Simulation summary

Calculations on the reaction N(CH3)2* + HCOOH* → HN(CH3)2* + HCOO* on W(110) with rev-vdW-DF2 yield a O-H distance in the transition state (breaking bond) of 1.08 Å, a N-H distance in the transition state (forming bond) of 1.63 Å, a magnitude of the transition state's imaginary frequency (rigid slab) of 319 cm-1, a net Bader charge on the adsorbate in the transition state of -1.53 e and a zero-point correction to the forward barrier of -0.07 eV.
Calculations on cyclo-CCCH(O)CHCH adsorbed on Mo(321) with rev-vdW-DF2 yield a net Bader charge on the adsorbate of -2.19 e, a work function change on adsorption (one adsorbate per 1.11 nm²) of -0.23 eV and a highest harmonic wavenumber of the adsorbate of 3060 cm-1.
With transition-state theory on r2SCAN+rVV10, we obtain for the reaction Ru(tmm)(CO)3 → C7H5O3Ru* + H* (by C-H scission; Ru(tmm)(CO)3 = tricarbonyl(trimethylenemethane)ruthenium) at a full inhibitor layer of pivalic acid (bound by tBuCOOH → C5H9O2* + ½ H2; 3.8 per nm²), less one molecule per cell, on bare Ru(0001) (1.57 nm² cell, gas at 10 Pa) (remark: not checked against measurements; assumes that the H is carried off; from a constrained structure, not a true saddle; the inhibitors move aside, over an unknown barrier; the top may be a constrained point on the way into the layer; with estimated vibrations) a log10 of the net rate per site in s⁻¹, ignoring competing reactions (150 °C) of -1.4, a log10 of the net rate per site in s⁻¹, ignoring competing reactions (250 °C) of -1.5 and a log10 of the net rate per site in s⁻¹, ignoring competing reactions (350 °C) of -1.5.
With ωB97M-V/SMD//B3LYP-D4, we obtain for aqueous-phase Si–N bond scission by F⁻/NH4⁺ in the SiN_x model cluster Si(OH)3-N(SiH3)2 (1 M pre-complexed etchant, +3 explicit H2O, associative route) (remark: this method missed its lab check) an electronic energy of the reactant complex relative to the separated reactants of -59.1 kJ/mol, an electronic energy of the first transition state relative to the separated reactants (Si-F forms) of -38.0 kJ/mol, an electronic energy of the first intermediate relative to the separated reactants (adduct) of -56.2 kJ/mol, an electronic energy of the second transition state relative to the separated reactants (H transfer) of -7.8 kJ/mol, an electronic energy of the second intermediate relative to the separated reactants (adduct) of -31.9 kJ/mol and an electronic energy of the third transition state relative to the separated reactants (Si-N breaks and H transfer) of -22.6 kJ/mol.
Calculations on the formation of [B(C2H3O2)(OH)3]⁻ and H2O from [B(OH)4]⁻ and C2H4O2 in aqueous media (ligand, in any protonation state: acetate) with LC-ωPBE-D3(BJ)/SMD//B3LYP-D4 with no outer waters (remark: not checked against measurements, and ωB97M-V/SMD's mean absolute error on binding constants is 8.1 log units) yield a log10 of the equilibrium constant at 25 °C of 3.0.
With r2SCAN+rVV10, we obtain for a free-standing (101) film of 8 cation layers cut from polar orthorhombic (Pca21) HfO2 (polar axis c, at -1.5% biaxial strain, with 1 × (OH⁻ added on the positive face and H⁺ added on the negative face) per 35 Å² cell) (remark: not checked against measurements) a mean cation Bader charge in cation layer 1 (counted from the polarization's positive face) of 2.59 e, a mean cation Bader charge in cation layer 2 (counted from the polarization's positive face) of 2.64 e, a mean cation Bader charge in cation layer 3 (counted from the polarization's positive face) of 2.66 e, a mean cation Bader charge in cation layer 4 (counted from the polarization's positive face) of 2.66 e, a mean cation Bader charge in cation layer 5 (counted from the polarization's positive face) of 2.66 e and a mean cation Bader charge in cation layer 6 (counted from the polarization's positive face) of 2.66 e.
With transition-state theory on RPBE//r2SCAN+rVV10, we obtain for the etch step (*O)Si(OH)3 + H2O(g) → *OH + Si(OH)4(g) (H2O breaking the last Si-O back bond; once the site has reacted with 1 H2O) on α-quartz SiO2(0001) with a geminal silanol density of 9.7 nm⁻² (1.44 nm² surface cell) (remark: r2SCAN+rVV10 missed its lab check on barriers; a higher saddle may lie on the way; the products lie above the transition state) a log10 of the rate of crossing the barrier in s⁻¹ (from the gas at 1 Torr, per free site, 25 °C) of -20.5, a log10 of the rate of crossing the barrier in s⁻¹ (from the gas at 1 Torr, per free site, 250 °C) of -11.2, a log10 of the rate of crossing the barrier in s⁻¹ (from the gas at 1 Torr, per free site, 600 °C) of -6.1, a log10 of the rate constant of crossing the barrier in s⁻¹ (from the adsorbed state, 25 °C) of -13.3 and a log10 of the rate constant of crossing the barrier in s⁻¹ (from the adsorbed state, 250 °C) of -2.4.
With RPBE, we obtain for C at the Σ11 (113)[1-10] symmetric tilt grain boundary in fcc Cu (one solute atom per 0.85 nm²) (remark: the same calculation in r2SCAN missed its lab check) a segregation energy from an interstitial site in bulk Cu (negative if bound) (most stable site) of -0.54 eV.
Calculations on diffusion of the Si_Ga-V_Ga complex in zinc-blende GaP (space group F-43m, #216) (path: the lowest for long-range travel, charge -2) with GGA-PBEsol (remark: not checked against measurements) yield a migration barrier of 2.23 eV, a migration volume (positive if pressure raises the barrier) of -2.0 Å³, a slope of the migration barrier with tensile biaxial strain in the (001) plane (minimum over orientations) of -41 meV/%, a slope of the migration barrier with tensile biaxial strain in the (001) plane (maximum over orientations) of 117 meV/%, a slope of the migration barrier with tensile strain under uniaxial stress along [110] (minimum over orientations) of -25 meV/% and a slope of the migration barrier with tensile strain under uniaxial stress along [110] (maximum over orientations) of 66 meV/%.
With binary-encounter-Bethe (BEB) theory on Hartree-Fock orbitals with an ωB97M-V threshold, we obtain for gaseous Nb(OMe)3 (name: trimethoxoniobium) (remark: not checked against measurements; Hartree-Fock's electronic state may differ from DFT's) a peak total electron-impact ionization cross section of 18.4 Å² and an electron energy at the peak of the ionization cross section of 80 eV.
With scalar-relativistic r2SCAN, we obtain for a pair of neutral Cl and Ta atoms in vacuum (spin treatment: unrestricted, state: lowest found) an expectation value of S² (0.3 Å apart) of 2.01, an expectation value of S² (0.35 Å apart) of 2.01, an expectation value of S² (0.4 Å apart) of 0.00, an expectation value of S² (0.45 Å apart) of 0.00, an expectation value of S² (0.5 Å apart) of 0.00 and an expectation value of S² (0.6 Å apart) of 0.00.
With r²SCAN, we obtain for a complex of a boron atom occupying a silicon lattice site and a carbon atom occupying a silicon lattice site in β-Si3N4 (ground-state configuration in each charge state) (remark: the pair may not be bound; not checked against measurements) a relaxation volume (charge -1, Fermi level at the valence band top) of -17.6 Å³, a relaxation volume (charge -1, Fermi level at the conduction band bottom) of -19.9 Å³, a slope of the formation energy with tensile biaxial strain in the (001) plane (charge -1, Fermi level at the valence band top) of 450 meV/%, a slope of the formation energy with tensile strain under uniaxial stress along [100] (charge -1, Fermi level at the valence band top, minimum over orientations) of 120 meV/% and a slope of the formation energy with tensile strain under uniaxial stress along [100] (charge -1, Fermi level at the valence band top, maximum over orientations) of 144 meV/%.
With r²SCAN, we obtain for a Zn atom (bonded to 5 O; 3.92 Å from the defect) at an O vacancy holding one H (charge +1; as H on metal; the missing O was bonded to 1 In, 1 Ga and 2 Zn; nearest metals Ga at 1.8 Å, Zn at 2.0 Å, In at 2.1 Å, Zn at 2.7 Å and Zn at 3.0 Å) in amorphous multicomponent oxide with In, Ga and Zn cations in a mole ratio of 5:1:6 (remark: such values missed their lab check; a learned potential made the glass) a quadrupole coupling C_Q of ⁶⁷Zn of 21.7 MHz and a field-gradient asymmetry η of 0.76.
With ωB97M-V//ωB97X-D3(BJ), we obtain for the dissociation of gaseous Co(CO)(NO)(PF3)⁻ into Co(NO)(PF3)⁻ and CO (remark: not checked against measurements; spin-contaminated) a dissociation energy at 0 K of 1.49 eV.
Calculations on the reaction CH3NH* → CH2NH* + H* on N-terminated ε-TaN(10-11) with harmonic transition-state theory on r2SCAN+rVV10//rev-vdW-DF2 (remark: the same calculation in rev-vdW-DF2 missed its lab check on barriers) yield a log10 of the forward rate constant in s⁻¹ (200 °C) of 3.2, a log10 of the forward rate constant in s⁻¹ (300 °C) of 4.8, a log10 of the forward rate constant in s⁻¹ (400 °C) of 5.9 and a log10 of the backward rate constant in s⁻¹ (300 °C, per site at unit coverages) of -4.0.
Calculations on the gas-phase DEA reaction WF5Cl + e⁻ → WF5⁻ + Cl with ωB97M-V//ωB97X-D3(BJ) (remark: not checked against measurements) yield a thermochemical threshold energy at 0 K of 0.76 eV.
Calculations on H3O⁺-mediated Si–O bond hydrolysis in Si(OH)3–OSi(OH)3 (SiO2 cluster model) in aqueous solution (1 further explicit water, etchant at 1 mol/L, associative path) with ωB97M-V/SMD//B3LYP-D4 (remark: this method missed its lab check; with so few waters the separated reactants lie too high, so the etchant seems too reactive) yield a gas-phase electronic part of the Gibbs energy barrier at 25 °C of -55.3 kJ/mol, a continuum solvation part of the Gibbs energy barrier at 25 °C of 83.8 kJ/mol, a zero-point part of the Gibbs energy barrier at 25 °C of 10.3 kJ/mol, a thermal enthalpy part of the Gibbs energy barrier at 25 °C of -1.6 kJ/mol and an entropic (-TΔS) part of the Gibbs energy barrier at 25 °C of 45.9 kJ/mol.
With LAK + Boltzmann transport, we obtain for C1-structure CoSi2(111) with Si termination and one Ru adatom per simulation cell (termination with the outermost layer 0.77 Å above the (Co) layer beneath it, 147 Å² surface supercell) (remark: the same calculation in r2SCAN missed its lab check on pure metals) a diffuseness 1 - p of electron scattering (share of drift momentum lost, 0 if specular) of 0.694, an added resistivity times thickness per surface of a thick film of 13.22 μΩ cm nm, a diffuse-scattering cross-section per defect of 58.1 Å² and a rise in resistivity times thickness over the clean surface's, scaled to one defect per nm² of 11.08 μΩ cm nm.
Calculations on Cr on Zr's site in monoclinic ZrO2 (space group P21/c) (net spin 1 μB at charge +1 and 2 μB at charge 0) with HSE06 + one-dimensional multiphonon theory (remark: the host also self-traps holes; such values missed their lab check badly, and real capture can be far faster) yield a direct multiphonon capture cross-section at 300 K (hole capture at charge 0) of 7.8e-16 cm², a direct multiphonon capture cross-section at 150 K (hole capture at charge 0) of 1.2e-15 cm², a direct multiphonon capture cross-section at 450 K (hole capture at charge 0) of 5.8e-16 cm², a direct multiphonon capture coefficient at 300 K (hole capture at charge 0) of 5e-09 cm³/s and an activation energy of the capture cross-section near 300 K (hole capture at charge 0) of -0.02 eV.
Calculations on a stack of monoclinic HfO2(010) between W(110) electrodes with r²SCAN (remark: one small model of the interface) yield a number of Bader electrons gained by the electrode per interface area of -1.70 per nm².
Calculations on Cl_O in amorphous In-Ga-Zn-O (In:Ga:Zn = 1:3:2) (average over sites, Fermi energy at the conduction band bottom, with respect to ½Cl2 and ½O2) with HSE (remark: a learned potential made the glass; not checked against measurements) yield a formation energy (charge +1) of 2.56 eV.
With PBEsol on r2SCAN geometries, we obtain for W on Ir's site in amorphous Ir45Ta55 (mean over sites) (remark: the same calculation in r2SCAN missed its lab check; a learned potential made the glass; only 2 sites gave a value; sites were chosen for an easy hop of the host's atom) an activation energy of the vacancy hop relative to Ir's own (barrier difference less binding) of 0.07 eV.
With CCSD(T)//ωB97X-D3(BJ) (ωB97X-V for some structures), we obtain for the gas-phase reaction MoOF4 + SiH3OH → Mo(OSiH3)(OH)F4 (second reactant: a molecular model of a lone silanol, in its smallest model; surface modeled: silica) (remark: not checked against measurements; its basis overbinds saddles with such heavy atoms, so the barrier is probably too low) an activation enthalpy at 298 K (from separated reactants, singlet path) of 95.3 kJ/mol.
Calculations on wurtzite GaN with Zn on 8.33% of the cation sites and Hf on 8.33% of the cation sites (stress-free, one quasi-random Ga40Zn4Hf4N48 cell, uniform polarization reversal through the layered hexagonal structure) with LDA (remark: the same calculation in r2SCAN+rVV10 missed its lab check; real films switch at far lower fields) yield an intrinsic coercive field from the path's steepest slope (forward) of 31.2 MV/cm and an intrinsic coercive field from the path's steepest slope (backward) of 30.3 MV/cm.
With ωB97M-V/SMD//B3LYP-D4, we obtain for Si cluster model Si(SiH3)(OH)F-SiH3 undergoing Si-Si oxidation by aqueous peroxyacetic acid (3 additional explicit water molecules, 1 M etchant, stepwise oxidation) (remark: this method missed its lab check) a Gibbs energy of the reactant complex relative to the separated reactants (25 °C) of 17.4 kJ/mol, a Gibbs energy of the first transition state relative to the separated reactants (Si-O forms and H transfer, 25 °C) of 45.7 kJ/mol, a Gibbs energy of the intermediate relative to the separated reactants (adduct, 25 °C) of 45.2 kJ/mol, a Gibbs energy of the second transition state relative to the separated reactants (Si-O forms, Si-Si breaks and O-O breaks, 25 °C) of 61.5 kJ/mol and a Gibbs energy of the product complex relative to the separated reactants (25 °C) of -536.1 kJ/mol.
Calculations on gaseous Ti(CH2SiMe3)(NMe2)3 with PBE0-D3(BJ) yield a dipole moment of 1.98 D, a HOMO energy of -6.22 eV, a calculated HOMO-LUMO gap of 5.67 eV, a zero-point energy of 1002.1 kJ/mol, a standard entropy at 298 K of 694 J/(mol K) and a harmonic wavenumber of the strongest infrared band of 2974 cm-1.
Calculations on the non-polar Pbcn phase of Hf0.5Zr0.5O2 with 6.25% of the cations replaced by Gd and 6.25% by Ta (relaxed lattice parameters and positions (zero stress), one Hf14Zr14Gd2Ta2O64 SQS, no configurational averaging) with HSE06 on r2SCAN+rVV10 geometries (remark: not checked against measurements; 4f levels left out) yield a highest filled level relative to the polar Pca21 phase's (aligned at the anions) of -0.32 eV and a lowest empty level relative to the polar Pca21 phase's (aligned at the anions) of 0.19 eV.
Calculations on an O atom (bonded to 1 In, 1 Ga and 1 Zn; 2.89 Å from the defect) at an O vacancy holding one H (charge -1; as H on metal; the missing O was bonded to 1 In, 2 Ga and 1 Zn; nearest metals Ga at 1.6 Å, In at 1.8 Å, Ga at 2.1 Å, Zn at 2.6 Å and Zn at 3.6 Å) in amorphous In-Ga-Zn oxide (In:Ga:Zn = 1:2:1) with r²SCAN (remark: such values missed their lab check; a learned potential made the glass; metals trap two of the electrons, and in HSE06 such forms are almost never as stable as charge +1) yield a quadrupole coupling C_Q of ¹⁷O of 4.82 MHz and a field-gradient asymmetry η of 0.25.
Calculations on HCOOH adsorbate on a bare α-MoO3(010) slab (molecularly adsorbed at 0.77 per nm²) with RPBE-D3//r2SCAN+rVV10 yield an adsorption energy (negative if bound) of -0.28 eV.
With PBEsol on r2SCAN geometries, we obtain for ruthenium diffusion by exchange with a vacancy in ZrC (space group Fm-3m, #225) (substituting for C, as a complex with a vacant C site) (remark: not checked against measurements) a solute-vacancy binding energy (positive if they attract) of 0.63 eV.
Calculations on the formation of GaF(OH)(OOH)(H2O) and Ga(OH)3(H2O) from H2O2 and Ga(OH)2(OGaF(OH)(H2O))(H2O) in aqueous solution (1 M undissociated species in pure water, implicit solvent only) with ωB97M-V/SMD//B3LYP-D4 (remark: checked against only a few measurements) yield a Gibbs energy of reaction at 25 °C of 48.0 kJ/mol and an electronic energy of reaction of 62.3 kJ/mol.
With ωB97M-V//r2SCAN+rVV10, we obtain for HNMe2 adsorbed on chlorinated rutile TiO2(110), with 2.6 terminal Cl and 2.6 bridging Cl per nm² (molecularly adsorbed at 0.87 per nm²) (remark: not checked against measurements; depends on the slab's thickness) an adsorption energy (negative if bound) of -1.74 eV.